Calculated properties

Crystal	Symmetry	Theory	Result	expt.
Li2CoInO4	C2/m	r2SCAN	theoretical density 5.53 g cm⁻³; formation energy ΔEcp relative to the most competing phases 50 meV per atom; cohesive energy per atom 4.51 eV per atom	-
orthorhombic AgMnTe2	Pna2_1, #33	r2SCAN	theoretical density 5.63 g cm⁻³; formation energy ΔEcp relative to the most competing phases 69 meV per atom; cohesive energy per atom 2.92 eV per atom; electronic DOS g(EF) 0.38 per eV per atom	-
hexagonal Os3V	P6_3/mmc, #194	PBE	theoretical density 18.36 g cm⁻³; formation energy ΔEcp relative to the most competing phases 21 meV per atom; cohesive energy per atom 7.75 eV per atom; electronic DOS g(EF) 1.40 per eV per atom	-
orthorhombic C4MnSc3	Immm, #71	r2SCAN	theoretical density 4.33 g cm⁻³; formation energy ΔEcp relative to the most competing phases -32 meV per atom; cohesive energy per atom 6.28 eV per atom; electronic DOS g(EF) 0.25 per eV per atom	-
tetragonal CrO4Sr	I4_1/a, #88	r2SCAN	theoretical density 4.08 g cm⁻³; formation energy ΔEcp relative to the most competing phases 14 meV per atom; cohesive energy per atom 5.31 eV per atom	CrO4Sr (monoclinic, P21/c): density 3.895 g/cm³ (288 K)
rhombohedral Bi2I6Sn3	R-3m, #166	r2SCAN+rVV10	theoretical density 5.80 g cm⁻³; formation energy ΔEcp relative to the most competing phases 20 meV per atom; cohesive energy per atom 2.61 eV per atom	-
tetragonal GdHRuSi	P4/nmm, #129	r2SCAN	theoretical density 7.83 g cm⁻³; formation energy ΔEcp relative to the most competing phases 44 meV per atom; cohesive energy per atom 5.15 eV per atom; electronic DOS g(EF) 0.36 per eV per atom	-
ZrMn2Ge2	I4/mmm	r2SCAN	theoretical density 7.35 g cm⁻³; formation energy ΔEcp relative to the most competing phases 69 meV per atom; cohesive energy per atom 4.40 eV per atom; electronic DOS g(EF) 0.47 per eV per atom	-
Li2Pd2Sn	R3m	r2SCAN	theoretical density 7.45 g cm⁻³; formation energy ΔEcp relative to the most competing phases 20 meV per atom; cohesive energy per atom 3.49 eV per atom; electronic DOS g(EF) 0.31 per eV per atom	-
NbBeB	P63/mmc	r2SCAN	theoretical density 6.20 g cm⁻³; formation energy ΔEcp relative to the most competing phases 12 meV per atom; cohesive energy per atom 6.17 eV per atom; electronic DOS g(EF) 0.12 per eV per atom	-
cubic CW	-	r2SCAN	theoretical density 15.64 g cm⁻³; cohesive energy per atom 7.48 eV per atom; electronic DOS g(EF) 0.498 per eV per atom	CW (P-6m2): density 15.5 g/cm³ (ceramic, true specific gravity), cohesive energy 376 kcal/mol
TaCo2B4	P-4m2	r2SCAN	theoretical density 9.71 g cm⁻³; cohesive energy per atom 6.48 eV per atom; electronic DOS g(EF) 0.28 per eV per atom	-
rhombohedral CoCrS2	R-3m, #166	PBE	theoretical density 5.04 g cm⁻³; formation energy ΔEcp relative to the most competing phases 282 meV per atom; cohesive energy per atom 4.12 eV per atom; electronic DOS g(EF) 0.45 per eV per atom	-
hexagonal CsCuS	P6_3/mmc, #194	r2SCAN+rVV10	theoretical density 5.10 g cm⁻³; formation energy ΔEcp relative to the most competing phases 73 meV per atom; cohesive energy per atom 3.48 eV per atom	-
triclinic BiNa3O8OsV	P1, #1	r2SCAN	theoretical density 5.39 g cm⁻³; formation energy ΔEcp relative to the most competing phases 60 meV per atom; cohesive energy per atom 4.74 eV per atom	-
tetragonal Ba3Mn4O11Y2	I4/mmm, #139	r2SCAN	theoretical density 6.00 g cm⁻³; formation energy ΔEcp relative to the most competing phases 2 meV per atom; cohesive energy per atom 5.75 eV per atom; electronic DOS g(EF) 0.08 per eV per atom	-